Calculated properties

With LDA, we obtain for KInOSe (space group Pmm2) (-2.4% uniaxial strain along [100]) a volume per atom of 24 Å³ per atom. Calculations on MoTe4Br (space group P-1) (at 1 GPa) with r²SCAN+D3(BJ) yield a me* of 0.40 mₑ. With r2SCAN, we obtain for dimagnesium silicate (space group P-3m1) an E_f of -3.0 eV atom⁻¹. In the lab, Mg2SiO4 (forsterite, Pnma) shows a formation enthalpy of -519.8 kcal/mol. Calculations on SrPbTi2O6 (space group P4/mmm) (-3% biaxial strain in the (001) plane, other dimensions held) with PBEsol yield an orientationally averaged effective hole mass (harmonic average) of 0.714 mₑ, an energy relative to the unstrained structure of 34.74 meV atom⁻¹ and an average in-plane stress (tensile positive) of -16.29 GPa. With PBE, we obtain for Sn5STe4 (space group I4/mmm) (at 1.5 GPa) a volume per atom of 30 Å³ per atom. With LDA, we obtain for zinc(II) selenide (space group Fm-3m) an aggregate shear-wave velocity VS of 2.745 km s⁻¹ and a ΘD (elastic) of 349.6 K. Experimentally, ZnSe (F-43m) has a transverse speed of sound of 2.46 km/s. Experimentally, ZnSe (cubic, F-43m) has a Debye temperature of 270 K (single crystal). Calculations on Bi2O3 (space group Fd-3m) (-0.5% biaxial strain in the (111) plane) with HSE06@PBE yield a theoretical minimum direct energy gap of 4.018 eV. In experiments on unstrained Bi2O3 (β, tetragonal, P-421c), the band gap is 2.58 eV. Calculations on a free-standing 2D crystal of ordered In0.5Ga0.5Se with PBEsol+D3 (remark: doubtful) yield an E_vac − E_VBM of 5.9 eV. With PBE, we obtain for CaTl3 (space group Pm-3m) (remark: doubtful) a Fermi velocity averaged over the Fermi surface of 8.379 10⁵ m/s. Calculations on trimanganese tellurate (space group R-3) with PBEsol yield a largest atomic spin magnetic moment of 4.430 Bohr magnetons. Calculations on hcp Zn (space group P63/mmc) with PBEsol (remark: doubtful) yield a Fermi velocity averaged over the Fermi surface of 14.92 10⁵ m/s. With SevenNet-l3i5 (machine-learned potential), we obtain for In2AuSb2 (space group P-3m1) an E_f of 0.1 eV atom⁻¹.